clean Ru(0001) surface, reaction C5H7O2* + H2O → Hacac + OH* at a full inhibitor layer of acetylacetone (enol) (bound by Hacac → C5H7O2* + ½ H2; 2.5 per nm²), surface cell area 1.57 nm² by rev-vdW-DF2//r2SCAN+rVV10 (remark: r2SCAN+rVV10 missed its lab check on layers' densities and losses) → adsorbed-product state energy with respect to the isolated reactants -0.18 eV, net reaction energy with reactants and products at infinite separation 0.88 eV, product desorption energy 1.06 eV
NHN(ads) → NH(ads) + N(ads) on the Mo(110) surface by r2SCAN+rVV10//rev-vdW-DF2 (remark: not checked against measurements) → surface reaction energy ΔE, each adsorbate in its own cell -2.31 eV
bare Si(100) in the p(2×2) buckled-dimer reconstruction, reaction SiCl4 → SiCl3* + Cl*, surface cell area 1.18 nm² by HSE06-D3(BJ)//r2SCAN+rVV10 (remark: not checked against measurements; the path was followed in a higher electronic state) → adsorbed-product state energy with respect to the isolated reactants -2.62 eV
reaction Mo(N(CH3)2)2(NH)* → Mo(N(CH3)2)2* + NH* on Mo/N-terminated β-Mo2N(001) by r2SCAN+rVV10//rev-vdW-DF2 (remark: this method puts whole depositions too far uphill) → surface reaction energy ΔE, each adsorbate in its own cell 0.00 eV
Cl-covered Si(001)-2×1, reaction SiH4(g) + Cl* → H* + SiH3Cl(g) (exchange with a surface group; the two bonds swap partners) at a surface Ge atom next to Ge, 2.36 nm² supercell by RPBE//r2SCAN+rVV10 (remark: not checked against measurements; other bonds change too) → net reaction energy including product desorption, from separated reactants to separated products -0.39 eV, E(adsorbed products) − E(separated reactants), before desorption 0.69 eV
α-cristobalite SiO2(101) with 4.9 single silanols per nm², reaction O-Hf(NEtMe)3* + OH → O-Hf(NEtMe)2(NMeCHMe)* + H2O (hydrogen abstraction by a radical; following O-H* + Hf(NEtMe)4 → O-Hf(NEtMe)3* + HNEtMe; the grafted Hf is bonded to one O and one OH of the surface), 1.63 nm² cell by ωB97M-V//r2SCAN+rVV10 (remark: not checked against measurements) → net reaction energy including product desorption, from separated reactants to separated products -1.21 eV
clean Cu(111) surface, reaction HfCp(NMe2)3 → C11H22HfN3* + H* (by C-H scission; HfCp(NMe2)3 = (cyclopentadienyl)tris(dimethylamido)hafnium) at a full inhibitor layer of 1,2,4-triazole (bound by triazole → C2H2N3* + ½ H2; 5.4 per nm²), surface cell area 1.48 nm² by rev-vdW-DF2//r2SCAN+rVV10 (remark: not checked against measurements; the inhibitors move aside, over an unknown barrier) → adsorbed-product state energy with respect to the isolated reactants -1.28 eV
the reaction MoO2Br2* + SiI3* → MoO2Br* + SiBrI3* on Si-terminated tetragonal MoSi2(112) by rev-vdW-DF2 (remark: this method puts whole depositions too far uphill; the surface itself rearranges) → surface reaction energy ΔE, each adsorbate in its own cell 0.49 eV
surface reaction CH2NH_ads → CH2_ads + NH_ads at the Al/Ni-terminated (110) surface of NiAl by RPBE//rev-vdW-DF2 (remark: not checked against measurements) → surface reaction energy ΔE, each adsorbate in its own cell 0.05 eV
the reaction Al(N(CH3)2)Br* → AlBr* + N(CH3)2* on Al-terminated Al3Ta(110) by r2SCAN+rVV10//rev-vdW-DF2 (remark: this method puts whole depositions too far uphill; the surface itself rearranges) → surface reaction energy ΔE, each adsorbate in its own cell 0.82 eV
otherwise clean Si(001)-2×1, with one C atom just under the site, reaction H* + H* → H2(g) (recombinative desorption) at the two atoms of one dimer (Si-H and Si-H), 2.36 nm² cell by r2SCAN+rVV10 (remark: not checked against measurements) → reaction energy ΔE_r to the isolated products 2.25 eV, reaction energy with products still adsorbed 2.18 eV, E_des of the gaseous product 0.07 eV
the reaction Ti(N(CH3)2)3(Cp)* → Ti(cyclo[CCHCHCHCH])(N(CH3)2)3* + H* on Si-terminated C49-TiSi2(021) (axes a < c < b) by r2SCAN+rVV10//rev-vdW-DF2 (remark: this method puts whole depositions too far uphill) → surface reaction energy ΔE, each adsorbate in its own cell -0.70 eV
surface reaction RhCl3* + Al* ⟶ RhCl2* + AlCl* on the Rh(111) slab by rev-vdW-DF2 (remark: this method puts whole depositions too far uphill) → surface reaction energy ΔE, each adsorbate in its own cell -0.83 eV
the reaction HfNBr2* → HfBr2* + N* on Hf/N-terminated HfN(100) by optB88-vdW//rev-vdW-DF2 (remark: this method puts whole depositions too far uphill; the program warned about an electronic state) → surface reaction energy ΔE, each adsorbate in its own cell 2.36 eV
the reaction CH3CO* → CH3C* + O* on Ir(211) by optB88-vdW//rev-vdW-DF2 (remark: not checked against measurements) → surface reaction energy ΔE, each adsorbate in its own cell -0.26 eV
hydroxylated m-HfO2(-111) (2.3 terminal OH nm⁻², 2.3 bridging OH nm⁻²), reaction O-H* + O-HfBr3* → (O)2HfBr2* + HBr (later ligand exchange; following O-H* + HfBr4 → O-HfBr3* + HBr; the grafted Hf is bonded to two O and one OH of the surface), 1.31 nm² supercell by ωB97M-V//r2SCAN+rVV10 (remark: not checked against measurements; other bonds change too) → reaction energy ΔE_r to the isolated products 2.68 eV, reaction energy with products still adsorbed 2.16 eV, E_des of the gaseous product 0.51 eV
H-free amorphous silicon oxycarbide with 9 at.% C (Si42C10O64 model), reaction Si-C + H2O → Si-OH + H-C of one molecule with one Si-C bond, average of 3 typical bonds by r2SCAN on r2SCAN+rVV10 geometries (remark: the same calculation in r2SCAN+rVV10 missed its lab check on reaction energies; the glass is a bond-switching model) → reaction energy ΔE referenced to the isolated molecule and the bare glass, negative if favorable 0.81 eV
clean W(110) surface, reaction C6H13S* → C6H12 + SH* at a full inhibitor layer of hexanethiol (bound by HexSH → C6H13S* + ½ H2; 6.1 per nm²), surface cell area 1.48 nm² by optB88-vdW//r2SCAN+rVV10 (remark: r2SCAN+rVV10 missed its lab check on layers' densities and losses; the product isn't quite the equation's; the reference surface relaxed to a lower form) → reaction energy to the adsorbed products 1.51 eV